[LAK] GaAl3N3P (Cm), Si substituting for Al (site 3 of 6), 1 in 12 (remark: doubtful: it includes the strain energy of another functional's geometry): energy of substitution = 2.75 eV
[r²SCAN] Sr3Pd4Sn7 (P-1), substitutional silver on the palladium site (Ag(Pd)) (5-fold site), 1 in 8: energy of substitution = 1.11 eV
[HSE] TaMo2 (P-3m1), substitutional manganese on the molybdenum site (Mn(Mo)) (next to 2 Mo and 6 Ta), 1 in 24: energy of substitution = 1.96 eV
[MACE-MPA-0 (machine-learned potential)] PtCu6 (R-3m), substitutional silver on the platinum site (Ag(Pt)), 1 in 4: energy of substitution = 0.83 eV
[r²SCAN] InSe (Pmmn), substitutional cadmium on the indium site (Cd(In)) (6-fold site), 1 in 12: energy of substitution = 0.06 eV
[GGA-PBEsol] Pd3S (Cmcm), substitutional cadmium on the palladium site (Cd(Pd)) (10-fold site), 1 in 24: energy of substitution = 0.28 eV
[optB88-vdW] cubic BaSi2, substitutional yttrium on the barium site (Y(Ba)), 1 in 8 (remark: doubtful: it includes the strain energy of another functional's geometry): energy of substitution = 0.61 eV
[r²SCAN] Ta3W2 (I4/mmm), substitutional molybdenum on the tungsten site (Mo(W)), 1 in 10: energy of substitution = -0.22 eV
[MACE-MPA-0 (machine-learned potential)] CaMg2Au2 (I4/mmm), Hf substituting for Ca, 1 in 5: energy of substitution = 1.95 eV
[MACE-MPA-0 (machine-learned potential)] YLuO3 (Cm), substitutional nitrogen on the oxygen site (N(O)) (site 7 of 9), 1 in 18: energy of substitution = 4.92 eV
[BEEF-vdW] HfZr3C2S2 (P3m1), substitutional selenium on the sulfur site (Se(S)) (next to 3 Hf and 3 Zr), 1 in 8: energy of substitution = 0.89 eV
[SevenNet-l3i5 (machine-learned potential)] Na2PtTe2 (Cmc21), substitutional iodine on the tellurium site (I(Te)) (5-fold site), 1 in 12: energy of substitution = -0.07 eV
[r²SCAN] rhombohedral perovskite LaGaO3, substitutional molybdenum on the gallium site (Mo(Ga)), 1 in 8: energy of substitution = 1.20 eV
[MACE-MPA-0 (machine-learned potential)] antiperovskite Ba3SnO, substitutional chlorine on the oxygen site (Cl(O)), 1 in 8: energy of substitution = 2.85 eV
[r²SCAN] Fe7Co2PtNi4 (P2/m), substitutional copper on the cobalt site (Cu(Co)), 1 in 4: energy of substitution = 0.26 eV
[r2SCAN+SOC] SrPtAl6 (P4/mmm), Pd substituting for Pt, 1 in 4: energy of substitution = 0.91 eV